{"formula": "Ti2ZrTe4", "sg": "C2/m", "xc": "r2SCAN+rVV10", "bulk modulus K [GPa]": 56}
{"formula": "InBiBa2Te5", "sg": "Cmc2_1", "xc": "r2SCAN+rVV10", "rigidity modulus [GPa]": 17.2, "Young modulus [GPa]": 44.0, "Poisson ratio": 0.28, "ρ_calc [g/cc]": 6.20, "B [GPa]": 32.4, "universal anisotropy": 0.67}
{"formula": "Sn2Pd5La2", "sg": "P4/mmm", "xc": "DFT-r2SCAN", "average Bader charge of La [e]": 1.58, "average Bader charge of Pd [e]": -0.64, "average Bader charge of Sn [e]": 0.03}
{"formula": "Ti2CrAl2CuS8", "sg": "Cm", "xc": "DFT-r2SCAN", "nearest-neighbour bond length d(Cu–S) [Å]": 2.24, "nearest-neighbour bond length d(Al–S) [Å]": 2.27, "nearest-neighbour bond length d(Ti–S) [Å]": 2.37, "nearest-neighbour bond length d(Cr–S) [Å]": 2.38}